Simulation summary

With dielectric-dependent r2SCAN hybrid on r2SCAN geometries, we obtain for As substituting for Si at the C-core vacancy-type Frank partial dislocation in silicon carbide (SiC) (P63mc) (4H, 1/4[0001] Burgers vector, ⟨11-20⟩ line, (0001) fault, lowest core configuration found, one defect per 12.3 Å of dislocation line) (remark: the same calculation in r2SCAN missed its lab check in Si) a dislocation binding energy of the defect with charge +1, positive if attractive of 0.31 eV.